DFT results

Task: estimate the PBE+D3(BJ)+U result for EuIn2As2 (P63/mmc) (remark: doubtful).
Answer: density of electronic states g(E) within roughly 0.2 eV on either side of the Fermi level 0.008 states/eV per atom

Task: estimate the GW (G₀W₀@LDA) result for Cu<sub>2</sub>O (Pn-3m, cubic) (+1.5% biaxial strain in the (001) plane).
Answer: calculated E<sub>g</sub> (direct) 1.236 eV
Measurements on unstrained Cu2O (Pn-3m) find a band gap of 2.0 eV (0 K).